Task: estimate the r2SCAN ΔSCF on r2SCAN+rVV10 geometries result for a surface W atom (bonded to H and 10 W; level with the adsorbate-free surface's top heavy atom; one of 2 alike) beside reacted Ti(NMe2)4 (split into C8H23N4Ti (on W) and H (on W)) on pristine W(110) (0.88 nm⁻² coverage) (remark: its lab check passed, but had no case like this; other products may be lower).
Answer: core-level W 4f7/2 binding energy (from the Fermi level, calibrated to one measured line) 31.13 eV, core-level W 4f7/2 binding-energy shift (relative to the substrate's own line) -0.27 eV, initial-state part of the W 4f7/2 shift (relative to the substrate's own line) -0.09 eV and final-state (screening) part of the W 4f7/2 shift (relative to the substrate's own line) -0.18 eV